formula	space group	case	measured	theory	remark	result
tetragonal BiOCl	P4/nmm	-	band gap 3.19 eV	DFT-HSE06	-	calculated VBM–CBM gap 3.58 eV
(11-2)-oriented monoclinic Sn2In3ScHg2S12 surface	C2/m	-	-	r2SCAN+rVV10	-	surface energy γ 0.49 J/m^2
hexagonal HfScN2	P6_3/mmc	-	-	DFT-r2SCAN	the magnetic order is undecided	site magnetic moment (max.) 0.06 μ_B; magnetisation μ0M 0.05 T; abs((N_↑ − N_↓)/(N_↑ + N_↓)) at EF 21 %
cubic HgAu2K6O2	Fd-3m	-	-	r2SCAN+rVV10	-	ΔEf -0.75 eV/atom
(10-10)-oriented rhombohedral Re4W3Ta2Ti surface	R-3m	-	-	DFT-r2SCAN	-	electron work function 4.21 eV
orthorhombic Ca2OSe	Pmmn	-	-	DFT-r2SCAN	-	modulus of rigidity (G) 39 GPa; Young's modulus of elasticity 98 GPa
monoclinic GaPbF7	P2_1	-	-	DFT-r2SCAN	-	ΔEf -2.40 eV/atom
PbLa2Sb2Te3	Cmcm	(010) surface	-	r2SCAN+rVV10	-	surface energy γ 0.26 J/m^2
CoSnIrTe2S	P21	-	-	r2SCAN+rVV10	-	crystallographic density Dx 9.30 g/cm^3; energy above the lowest-energy combination of other phases 125 meV atom⁻¹; atomization energy per atom 4.30 eV/atom
triclinic Hf6Lu8O23	P1	-	-	DFT-r2SCAN	-	K0 173 GPa
orthorhombic Cs2AsP2	Fmmm	-	-	r2SCAN+rVV10	-	ΔEf -0.59 eV/atom
rhombohedral cadmium carbodiimide (CdCN2)	R-3m	-	-	the study of doping limits (r2SCAN, against HSE06's band edges)	-	lowest Fermi level attainable by p-type doping, referenced to the VBM 0.53 eV; EC − EF at the n-type doping limit 1.03 eV; larger of the n-type and p-type doping limits 1.03 eV
pyrite-type magnesium ditelluride	Pa-3	-	-	r2SCAN+rVV10	-	crystallographic density Dx 5.31 g/cm^3; energy above the lowest-energy combination of other phases -27 meV atom⁻¹; atomization energy per atom 2.97 eV/atom
monoclinic sodium hafnate (Na2HfO3)	C2/m	-	-	r2SCAN+rVV10	-	ΔEf -2.89 eV/atom
orthorhombic SnLi2Se3	Cmc2_1	-	-	DFT-HSE06	-	calculated VBM–CBM gap 2.52 eV
tetragonal cadmium telluromolybdate (CdMoTeO6)	P-42_1m	-	density 5.682 g/cm³ (tetragonal, X-ray density from lattice parameters)	DFT-r2SCAN	-	crystallographic density Dx 5.62 g/cm^3; energy above the lowest-energy combination of other phases 0 meV atom⁻¹; atomization energy per atom 4.53 eV/atom
Mg5Tl2In12Si5As4P20	I-4	neutral Mg vacancy, Mg-rich	-	DFT-r2SCAN	-	defect formation enthalpy ΔHf 3.95 eV
Mn2FeN3	P63/mmc	(0001) surface	-	DFT-r2SCAN	on (0001), O next to Mn, H to Mn and N	r2SCAN E_act for H2O_ads dissociation 0.20 eV
orthorhombic Y3SrSi4	Pmmn	-	-	DFT-PBEsol	-	mean atomic volume 22.3 Å³/atom
orthorhombic calcium ethanedioate (CaC2O4)	Pmna	-	-	DFT-r2SCAN	-	crystallographic density Dx 1.95 g/cm^3; energy above the lowest-energy combination of other phases 70 meV atom⁻¹; atomization energy per atom 6.06 eV/atom
Ni(HNO3)(NO3)2	Pc	-	-	r2SCAN+U+rVV10	-	modulus of rigidity (G) 10 GPa; Young's modulus of elasticity 26 GPa
rhombohedral YLa2Sr2BaTe6	R-3m	-	-	r2SCAN+rVV10	-	K0 45 GPa
orthorhombic Ga2BAs3	Cmc2_1	-	-	DFT-HSE06	-	calculated VBM–CBM gap 1.52 eV
tetragonal Pt2Rh2Ni	I4/mmm	-	-	DFT-r2SCAN	-	site magnetic moment (max.) 0.96 μ_B; magnetisation μ0M 0.16 T; abs((N_↑ − N_↓)/(N_↑ + N_↓)) at EF 23 %; energy gain of the FM state over the most stable alternative spin configuration 9 meV per magnetic atom
monoclinic Ti3Sc3C5	Cm	-	-	DFT-r2SCAN	the magnetic order is undecided	total magnetic moment per atom 0.09 μB per atom
(110)-oriented quaternary Heusler GaNiCoMn surface	-	slab: large	-	RPBE	-	DFT (RPBE) adsorption energy for C* 1.55 eV; DFT (RPBE) adsorption energy for O* -0.28 eV; RPBE adsorption energy of C relative to that of O 1.83 eV
Ni8IrAl8Si2	R3m	interstitial He	-	DFT-r2SCAN	-	binding energy of a single interstitial He atom -1.59 eV; partial atomic volume of a single added He atom 4.0 Å3
rhombohedral Bi3LaK3CsS8	R-3m	-	-	G0W0 with spin-orbit coupling	-	calculated VBM–CBM gap 2.25 eV
orthorhombic Pd3S	Cmcm	-	Pd3S (orthorhombic high-temperature phase, Ama2): density 9.58 g/cm³ (quenched, direct density measurement)	r2SCAN-L	-	crystallographic density Dx 9.03 g/cm^3; total density of states (TDOS) at EF 0.28 per eV per atom
triclinic K12As4O17	P1	gap: HSE06	-	the Bethe-Salpeter equation (on r2SCAN's bands)	-	Eb^BSE (lowest singlet exciton) 2.943 eV; energy difference ΔE between the first non-dark singlet state and the lowest singlet state 512 meV; exciton singlet–triplet splitting 1155.9 meV
tetragonal MgPtO4H2	P4_2/m	-	-	DFT-HSE06	-	calculated VBM–CBM gap 2.68 eV
Sc37Si30S7	Immm	-	-	DFT-r2SCAN	-	ΔEf -1.10 eV/atom